Simulation summary

PBEsol gives TiTa5 [C2/m] a minimum optical phonon frequency ω_min at the Γ point (imaginary modes negative) of 76.57 cm-1.